Q: What does DFT-HSE06 give for Co substituting for Pt in MgPtIn4 (space group I4/mcm) (1 in 4) (remark: doubtful: it includes the strain energy of another functional's geometry)?
A: The substitutional energy is 2.97 eV.

Task: estimate the DFT-PBEsol result for a bismuth atom occupying a silicon lattice site (BiSi) in Ti3SiO8 (space group P2/m, #10) (1 in 4).
Answer: substitutional energy 5.94 eV

Task: estimate the HSE06+D3(BJ) result for a chlorine atom occupying a sulfur lattice site (ClS) (next to 3 Hf) in HfPt2S2Se4 (space group P3m1, #156) (1 in 8) (remark: doubtful: it includes the strain energy of another functional's geometry).
Answer: substitutional energy 0.35 eV

Task: estimate the r²SCAN+SOC result for an yttrium atom occupying a barium lattice site (YBa) in orthorhombic barium titanium oxide (1 in 8) (remark: doubtful: it includes the strain energy of another functional's geometry).
Answer: substitutional energy -0.18 eV